unsupported (100) slab of rutile TiO₂ (space group P42/mnm) containing 6 cation layers, 2×2 supercell, 5 H₂O adsorbed on each surface per 54 Å² cell | PBEsol on r2SCAN+rVV10 geometries (remark: the same calculation in r2SCAN+rVV10 missed its lab check) | surface energy per unit area (mean of both faces, relative to the crystal and free H2O at 0 K) -0.6 J/m^2 | ΔE_ads per H₂O vs. the bare slab (exothermic if negative) -0.941 eV
reaction Pt(CH3)3(Cp)* → Pt(cyclo[CCHCHCHCH])(CH3)3* + H* on Si-terminated PtSi(011) (axes b < a < c) | harmonic transition-state theory on RPBE//rev-vdW-DF2 | lg(k_rev/s⁻¹) at 300 °C, site-normalised, unit coverages -2.9 | log10 of the reaction probability per gas-surface collision at 300 °C -14.3
amorphous WO3 with 4.1 OH per nm² (a model of tungsten's native oxide), reaction Hacac → acac* + H* (by O-H scission; Hacac = acetylacetone (enol)), 1.46 nm² cell, gas at 10 Pa | transition-state theory on rev-vdW-DF2//r2SCAN+rVV10 (remark: this method missed its lab check on sticking probabilities; from a constrained structure, not a true saddle; one patch of a glass that a learned potential made; with estimated vibrations) | Ea(from adsorbed state, 250 °C) in the Arrhenius rate law 0.62 eV | common logarithm of the forward reaction rate coefficient (per second, from the adsorbed state) at 250 °C 7.0 | log10(k_rev/s⁻¹) at 250 °C 5.3 | log10 of the forward rate per site in s⁻¹ at 250 °C, ignoring the reverse reaction 0.1
zinc-blende ZnSe (space group F4̄3m), Ge-on-Zn substitution (GeZn) | r2SCAN with HSE06 band edges (remark: the host's gap may be too narrow) | (2+/+) level relative to the valence band maximum 0.94 eV | (2+/+) level's depth below the conduction band minimum 1.48 eV | (+/0) level relative to the valence band maximum 1.27 eV | (+/0) level's depth below the conduction band minimum 1.15 eV
reaction MoH2Cp2* → MoH2(cyclo[CCHCHCHCH])(Cp)* + H* on Si-terminated hexagonal MoSi2(10-11) | harmonic transition-state theory on rev-vdW-DF2 (remark: this method missed its lab check on barriers) | log10 of the forward rate constant in s⁻¹ at 200 °C 4.4 | log10 of the forward rate constant in s⁻¹ at 300 °C 5.7 | log10 of the forward rate constant in s⁻¹ at 400 °C 6.6 | lg(k_rev/s⁻¹) at 300 °C, site-normalised, unit coverages -7.7 | log10 of the reaction probability per gas-surface collision at 300 °C -1.0
amorphous-phase InGaZnO₄, O atom (neighbours Ga at 1.98 Å (which has 5 O), In at 2.08 Å (4 O), In at 2.16 Å (6 O), In at 2.32 Å (7 O); 4.0 Å from the defect) at an O vacancy (charge +2; the missing O was bonded to 1 In, 2 Ga and 1 Zn; nearest metals Ga at 2.2 Å, Ga at 2.2 Å, In at 2.3 Å, Zn at 2.7 Å and In at 3.3 Å), spectral broadening 1 eV, measured ZnO peak used as the energy calibration standard | r2SCAN with a full core hole (remark: such values missed their lab check; a learned potential made the glass) | photon energy at which the O K-edge absorption cross section first reaches 0.25 Mb 531.74 eV | center of gravity of the O K-edge absorption from 528 to 548 eV 538.84 eV | oxygen K-edge absorption peak energy (1st of 2 peaks) 534.2 eV | hν at the 2nd of 2 O K-edge absorption maxima 538.8 eV
gold dialuminide (AuAl₂) (space group Fm3̄m), Cᵢ diffusion, at the highest-energy saddle point for 3D diffusion, C coordinated by 2 Al and 1 Au | r2SCAN | minimum C-Al distance 1.90 angstrom | minimum C-Au distance 2.13 angstrom | d(C–nearest ideal Al site) 1.59 angstrom | jump length of C 1.49 angstrom
the reaction TiH(N(CH3)2)2Cl* + H* → Ti(N(CH3)2)2Cl* + H2* on Al-terminated Al3Ti(110) | harmonic transition-state theory on r2SCAN+rVV10//rev-vdW-DF2 (remark: the same calculation in rev-vdW-DF2 missed its lab check on barriers; the saddle is only one stage's, and another may be higher; DFT didn't follow the whole path) | log₁₀(k1/s⁻¹), forward step, per site with θ = 1 for each adsorbed reactant, T = 200 °C 4.4 | log₁₀(k1/s⁻¹), forward step, per site with θ = 1 for each adsorbed reactant, T = 300 °C 5.9 | log₁₀(k1/s⁻¹), forward step, per site with θ = 1 for each adsorbed reactant, T = 400 °C 7.0 | lg(k_rev/s⁻¹) at 300 °C, site-normalised, unit coverages 6.2
Si(100)-(2×1), with one NH2 and one H on each dimer, and every NH2 on the same side of the row, C atom (bonded to H, 2 C and Mg; one of 7 alike) of intact adsorbed MgCp2, coverage 0.85 per nm² | HSE06 ΔSCF on r2SCAN+rVV10 geometries (remark: its lab check passed, but had no case like this; partly dissociated, with a bond stretched by over 18%) | C 1s XPS peak position on a binding-energy scale zeroed at the adsorbate-free surface's vacuum level and calibrated with one measured line 287.65 eV
aqueous-phase acidic hydrolysis of the silicon–nitrogen bond by H₃O⁺ in silicon nitride modeled as the Si(OH)₃-NH₂ cluster, 4 additional explicit water molecules, 1 M etchant, associative mechanism | ωB97M-V/C-PCM//B3LYP-D4 (remark: this method missed its lab check; the change with temperature is unreliable; ωB97M-V's Si-N barriers are far below those from measured etch rates) | log10(k_Eyring/s⁻¹) per bond at 80 °C with 1 mol/L etchant 8.7 | log10(k_Eyring/s⁻¹) per bond at 160 °C with 1 mol/L etchant 9.4
SiO₂/Si(110) interface, O atom (bonded to 2 Si at 1.64 to 1.67 Å with an angle of 120°; 1.5 Å from the defect's centre; 0.2 Å into the Si from the interface) at a Si vacancy (charge -1; spin moment 1 μB; 1.0 Å into the Si from the interface) in a stack | r2SCAN ΔSCF on HSE06 geometries (remark: atoms' shifts narrowly missed their lab check; one small model of the interface; the mean of any spin-split line; includes this model's interface dipole) | O 1s chemical shift from the average binding energy in the bulk-like region of the amorphous SiO₂ in the absence of the defect -1.43 eV
amorphous SiO₂ with 4.1 OH groups per square nanometer and the Mo(CO)₅ adsorbate left when Mo(CO)₆ reacts and CO leaves, reaction Mo(CO)5* + H2 → Mo(CO)4(H2)* + CO, surface cell area 1.45 nm², p = 10 Pa | transition-state theory on rev-vdW-DF2//r2SCAN+rVV10 (remark: not checked against measurements; a higher saddle may lie on the way; an unconfirmed saddle; from a constrained structure, not a true saddle; one patch of a glass that a learned potential made; the slab has a lower form) | common logarithm of the forward reaction rate coefficient (per second, from the adsorbed state) at 250 °C -1.7
insertion AlH(CH₃)₂(g) + SiH₂(g) → AlH(SiH₂CH₃)(CH₃)(g) | PW6B95-D3(BJ)//ωB97X-D3(BJ) | 298 K reaction enthalpy -223.9 kJ/mol
isolated neutral B–Sb atom pair, most stable electronic state found within the spin-unrestricted approach | scalar-relativistic r2SCAN | net number of unpaired electrons at 0.15 Å 0.00 | net number of unpaired electrons at 0.2 Å 0.00 | net number of unpaired electrons at 0.25 Å 0.00 | net number of unpaired electrons at 0.3 Å 0.00 | net number of unpaired electrons at 0.35 Å 0.00 | net number of unpaired electrons at 0.4 Å 0.00
one As atom filling a single Co vacancy 0.7 Å beneath the Si-terminated (111) facet of CoSi₂, arsenic relaxes away from the ideal site | rev-vdW-DF2 (remark: this method missed its lab check on pure metals; the thin clean slab is slightly more stable with its upper planes slid) | substitution energy of As for Co (As referenced to gas-phase AsH₃ minus 3/2 H₂, Co to ferromagnetic bulk Co) 0.19 eV | energy change on moving the impurity to this site from an equivalent site 3.8 Å below the surface -1.27 eV
CCCC* dissociation into CCC* and C* on the Si-terminated NbSi₂(101̄2) surface | harmonic transition-state theory on rev-vdW-DF2 (remark: this method missed its lab check on barriers; the surface itself rearranges) | log10 of the forward rate constant in s⁻¹ at 200 °C -2.5 | log10 of the forward rate constant in s⁻¹ at 300 °C 0.3 | log10 of the forward rate constant in s⁻¹ at 400 °C 2.3
wurtzite zinc monoxide (space group P6₃mc), Mg-on-Zn substitution paired with an Al-on-Zn substitution (MgZn–AlZn), charge state +1 | r2SCAN | Bader charge of one Zn atom 4.0 Å from the defect center 1.28 e | average partial charge from Bader analysis of 2 zinc atoms 4.6 Å away from the defect center 1.28 e
clean α-Al₂O₃(0001) slab, C atom (bonded to N and 3 C; one of 2 alike) of intact adsorbed SiH2(NHtBu)2, surface concentration Γ = 0.73 nm⁻² | r2SCAN+rVV10 (remark: partly dissociated, with a bond stretched by over 18%; a bond of the surface opens) | C-N bond distance 1.50 angstrom | d(C–C) 1.53 angstrom | height z (z = 0 at the top heavy atom of the adsorbate-free surface) 3.3 angstrom
near-interface C dangling bond with three Si neighbours in SiO₂ on the polar 4H-SiC surfaces, 0.8 Å into the 4H-SiC from interface 2, the C face, (000-1), of 4H-SiC against SiO2, total charge 0, reaction: C-H → bare C + H in a nearby bond | RPBE (remark: one path at one site in one model; the same calculation in HSE06 missed its lab check) | activation energy of the forward reaction 3.42 eV | backward barrier 0.06 eV | total-energy change from initial to final state 3.36 eV
the gas-phase dissociation HfOCl⁺ → HfO⁺ + Cl | ωB97M-V//ωB97X-D3(BJ) (remark: not checked against measurements) | energy change on dissociation at 0 K 4.52 eV
ionizing electron–CF₃CHO collision in the gas phase that yields the CF₃ cation, a neutral HCO fragment and 2 free electrons, parent molecule: trifluoroacetaldehyde | r2SCAN-D4//ωB97X-D3(BJ) | thermochemical threshold at 0 K 12.36 eV
clean W(110), reaction Mo(NMe2)4 → C8H23MoN4* + H* (by C-H scission; Mo(NMe2)4 = tetrakis(dimethylamido)molybdenum) at a full inhibitor layer of acetic acid (bound by AcOH → C2H3O2* + ½ H2; 7.4 per nm²), less one molecule per cell,, surface cell area 1.48 nm², p = 10 Pa | transition-state theory on r2SCAN+rVV10 (remark: not checked against measurements; a product has no bond to the surface, and might desorb; an unconfirmed saddle; the inhibitors move aside, over an unknown barrier; with estimated vibrations) | log10(k_rev/s⁻¹) at 250 °C -2.0
polycrystalline NiAl line of CsCl type with a 1 nm non-conducting liner, trench twice as deep as wide, 295 K, diffuse walls, grain length three times the conductor's width | LAK + a Boltzmann-Landauer line model (remark: not checked against measurements; some of the line model's inputs missed their lab checks; the grain boundaries' resistance may not be converged; the grain boundaries' resistance may depend on the cell) | line resistance per unit length at 12 nm trench width 635 Ω/μm
gas-phase reaction PH2(iBu) → PH + isobutane | ωB97M-V//PBE0-D3(BJ) (remark: not checked against measurements) | ΔH_298K for the reaction 197.7 kJ/mol | reaction Gibbs free energy at 298 K and 1 bar 157 kJ/mol | reaction Gibbs free energy at 500 K and 1 bar 128 kJ/mol | reaction Gibbs free energy at 700 K and 1 bar 100 kJ/mol
zinc-blende gallium monophosphide (space group F4̄3m), P monovacancy (VP), charge -2, spin 1/2, about C2 symmetry, nucleus: Ga with 3 P at 2.41 to 2.57 Å and 1 Ga at 2.84 Å, with the most spin, mean of 2 alike | HSE06 (remark: this charge is never the stable one; the isotropic part lacks core polarization) | gallium-69 hyperfine parameter along the principal axis of weakest coupling 1474 MHz | gallium-69 hyperfine parameter along the principal axis of second-strongest coupling 1486 MHz | largest-magnitude principal value of the ⁶⁹Ga hyperfine tensor 1548 MHz
gaseous SiF3(O2CH)⁻, doublet, anion of: trifluoro(formato)silane | ωB97X-D3(BJ) | smallest fluorine–silicon–oxygen angle 92 ° | largest ∠F–Si–O 167 ° | O–Si–O valence angle 75 °
regular network O atom close to the interface of amorphous Al₂O₃ on amorphous InGaZn₄O₇, 3.7 Å into the amorphous InGaZn4O7 from interface 1, total charge +1, reaction: O-H → H on another O, sought towards the channel's middle | r2SCAN (remark: one path at one site in one model; the reactants have a lower arrangement; not checked against measurements) | activation energy of the forward reaction 0.25 eV | total-energy change from initial to final state 0.13 eV
silicon carbodiimide nitride (Si₂CN₄) (space group Aea2), Ga-on-Si substitution (GaSi) | DD-RSH-CAM (remark: this charge state isn't settled) | nearest-neighbour Ga–N distance, charge state 0 1.85 angstrom | displacement of Ga from the lattice site in charge state 0 0.07 angstrom | nearest-neighbour Ga–N distance, charge state -1 1.86 angstrom | displacement of Ga from the lattice site in charge state -1 0.08 angstrom | nearest-neighbour Ga–N distance, charge state -3 1.85 angstrom | displacement of Ga from the lattice site in charge state -3 0.10 angstrom
3C-carborundum (space group F4̄3m) | HSE06 (partly with r2SCAN force constants) | phonon cutoff frequency 29.8 THz | speed of sound of the slow TA branch averaged over all directions 7.40 km/s | direction-averaged vFT 8.66 km/s | compressional wave speed averaged over propagation directions 12.7 km/s
the aqueous conversion of [Cr(C2H4O7P2)(H2O)4]⁻ (octahedral, quartet, ligand bound by 2 phosphoryl O, protonated at alcohol O) to [Cr(C2H4O7P2)(H2O)3]⁻ (octahedral, quartet, ligand bound by 1 alcohol O and 2 phosphoryl O, protonated at phosphoryl O), balanced by liquid water; ligand, in any protonation state: 1-hydroxyethane-1,1-diphosphonate | ωB97M-V/SMD//B3LYP-D4 with no outer waters (remark: not checked against measurements) | standard Gibbs free energy change at 25 °C -1.1 kJ/mol
disilicon dinitride oxide (Si₂N₂O) (space group Cmc2₁), silicon–nitrogen divacancy (VSi–VN), lowest-energy configuration for each charge state | DD-r2SCAN (remark: the supercell may bias an open shell's anisotropy; not checked against measurements) | P_min (q = 0), lowest principal value of the elastic dipole tensor Pij (P > 0 for expansion) -45.6 eV | middle principal value of the elastic dipole tensor Pij at q = 0 (positive = expands the crystal) -0.5 eV | largest eigenvalue of the defect force-dipole tensor at charge 0 (positive when the defect expands the lattice) 0.8 eV
Ni substituting for Al at the Σ3 (111)[1-10] symmetric tilt grain boundary in CsCl-type RhAl, one solute atom per 0.61 nm² | PBEsol (remark: not checked against measurements; the fracture surfaces are metastable) | solute-induced change in the work of separation per solute atom in the Rice-Wang model, lowest-energy site on either fracture surface (negative = embrittling) 0.33 eV